First-principles data

iron copper germanide Fe₂CuGe (P3̄m1, no. 164); DFT (r2SCAN); magnetization M 1.26 Bohr magnetons per atom
lanthanum tin telluride La₂Sn₂Te (I4/mmm, no. 139); DFT (r2SCAN); E_form -1.17 eV/atom
calcium silver magnesium oxide CaAg₄MgO₄ (P6₃/mmc, no. 194); DFT (r2SCAN); E_form -1.19 eV/atom
Tc₄Ti₄Sr₇BaO₂₄ (P4/mmm, no. 123); DFT (r2SCAN); E_form -2.94 eV/atom
thulium scandium oxide TmSc₃O₆ (Pcca, no. 54); DFT (r2SCAN); E_form -3.88 eV/atom
PtWSe4 (P312); rev-vdW-DF2; calculated density 9.09 g/cm³; Fermi-level density of states 0.10 per eV per atom
Fe-Ir compound FeIr₅ (Cmmm, no. 65); DFT (r2SCAN); modulus of rigidity 192 GPa; elastic modulus 482 GPa
Fe₂OSe₂ (Imm2, no. 44); DFT (r2SCAN); V/N 23.1 Å³/atom